Calculated properties

TiNb6In in Pm-3 by SevenNet-0 (machine-learned potential) → shear modulus (VRH average) 48.34 GPa, Young's modulus (Voigt–Reuss–Hill average) 131.5 GPa, C11 238.9 GPa, C12 115.7 GPa, C44 41.09 GPa, νH 0.360
Hg3SSe2 in Cc by BEEF-vdW → shear modulus (VRH average) 11.76 GPa, Young's modulus (Voigt–Reuss–Hill average) 32.06 GPa, νH 0.364, polycrystalline longitudinal elastic wave velocity vl 2.764 km/s, speed of sound (shear waves, polycrystal) 1.280 km/s, Debye temperature derived from elastic moduli 137.3 K
Mg4PtCu in I422 by PET-OMat-S (machine-learned potential) → shear modulus (VRH average) 27.20 GPa, Young's modulus (Voigt–Reuss–Hill average) 71.63 GPa, C11 90.41 GPa, C12 70.63 GPa, C13 35.97 GPa, C33 120.5 GPa
Mg2CdZnSe2S2 in C2 by PET-OMAD-S (machine-learned potential) → shear modulus (VRH average) 17.65 GPa, Young's modulus (Voigt–Reuss–Hill average) 47.89 GPa, highest Gamma-point phonon wavenumber of the calculated cell 339.4 cm^-1, enthalpy of mixing ΔH_mix from the I-42m end members Mg2CdZnSe4 and Mg2CdZnS4 3.871 meV per atom, νH 0.357, polycrystalline longitudinal elastic wave velocity vl 4.504 km/s